crystal; space group; functional; mixing enthalpy with respect to Pna21 MgGeN2 and Pna21 MgSnN2 [meV atom⁻¹]
triclinic ordered MgSn0.75Ge0.25N2; P1; HSE; 9.848